r2SCAN meta-GGA predicts that the C_O–Si_Hf complex in HfZrO₄ in Pc, no. 7 (polar o-phase, (001) planes stacked Hf/Zr/Hf/Zr, q = +2, O site with 2 × d(Hf–O) of 2.12–2.24 Å and 2 × d(Zr–O) of 2.15–2.26 Å) (remark: such values missed their lab check, which had only other elements) has an initial-state Zr 3d core-level binding energy shift relative to the pristine crystal for an atom 5.5 Å from the defect center of 0.49 eV. r2SCAN meta-GGA predicts that the Ga_Zr–Si_Zr complex in monoclinic ZrO₂ (q = -1) (remark: such values missed their lab check, which had only other elements) has an initial-state Zr 3d core-level binding energy shift relative to the pristine crystal for an atom 3.1 Å from the defect center of 0.01 eV, an initial-state Zr 3d core-level binding energy shift relative to the pristine crystal for an atom 4.0 Å from the defect center of -0.29 eV, an initial-state Zr 3d core-level binding energy shift relative to the pristine crystal for an atom 4.6 Å from the defect center of -0.38 eV, an initial-state Zr 3d core-level binding energy shift relative to the pristine crystal for an atom 5.0 Å from the defect center of -0.37 eV and an initial-state Zr 3d core-level binding energy shift relative to the pristine crystal for an atom 5.3 Å from the defect center of -0.39 eV.